DFT results

Within PBEsol on HSE06 geometries, a nearest-neighbor V_In–Hᵢ pair in cubic diindium trioxide (charge -1, spin 1/2, on the In site with 6 O at a mean 2.19 Å, about C1 symmetry, nucleus: In with 6 O at 2.13 to 2.25 Å, 2.25 Å from the atom with the most spin) (remark: this charge is never the stable one; the isotropic part lacks core polarization) is found to have an isotropic ¹¹⁵In hyperfine coupling a of -77.6 MHz and an axial ¹¹⁵In hyperfine coupling b (A∥ = a + 2b) of -2.22 MHz.

An O atom (bonded to 2 In and 1 Ga; 1.83 Å from the defect) at interstitial H (charge +1; as a hydroxyl; nearest metals In at 2.6 Å, In at 2.6 Å, In at 2.7 Å, Ga at 2.8 Å and In at 3.0 Å) in amorphous oxide with a metal composition of In:Ga:Zn = 4:2:3 was studied in DFT-r2SCAN (remark: such values missed their lab check; a learned potential made the glass), where its quadrupole coupling C_Q of ¹⁷O equals 4.42 MHz and its field-gradient asymmetry η equals 0.26.

Within PBEsol on r²SCAN+rVV10 geometries, a shorted FeCAP made of (001)-oriented Pca21 Hf₀.₅Zr₀.₅O₂ and W(110) electrodes (thickness 10 cation planes, chemically ordered alloy, bcc-W strained in plane to the ferroelectric, atomically sharp interfaces, monodomain, polarization with respect to the cubic fluorite phase) (remark: not checked against measurements) is found to have an out-of-plane electric field in the film (negative if it opposes the polarization) of 1.5 MV/cm.

dissociative electron capture by gaseous ZrCl₂(OH) to give ZrCl(OH)⁻ and atomic chlorine was studied in ωB97M-V//ωB97X-D3(BJ) (remark: not checked against measurements), where its thermochemical threshold energy at 0 K equals 4.30 eV.